Calculations on a nanosheet of ordered W$_{0.5}$Mo$_{0.5}$Te$_{2}$ (strained -1.6% along both in-plane axes) with Stillinger-Weber (force field) yield a lowest zone-center optical phonon frequency (negative if imaginary) of 88.06 cm⁻¹.
With LDA, we obtain for InGaAl2P4 (P3m1) a bulk modulus B$_{0}$ of 84 GPa.
Calculations on Ge6TeSe5 (Cm) (-1.2% uniaxial strain along [001]) with MACE-MPA-0 (machine-learned potential) yield a strain energy per atom of 0.445 meV/atom and a uniaxial stress (+ tensile, − compressive) of -0.496 GPa.
Calculations on Ba2OsAlSe6 (Fm-3m) with PBEsol yield a density of electronic states g(E) within roughly 0.2 eV on either side of the Fermi level of 1.001 states/eV per atom, a Voigt–Reuss–Hill shear modulus of 22.49 GPa, an aggregate Young's modulus Y (VRH) of 60.73 GPa, an elastic constant C$_{11}$ of 107.1 GPa, an elastic constant C$_{12}$ of 47.69 GPa and an elastic constant C$_{44}$ of 18.65 GPa.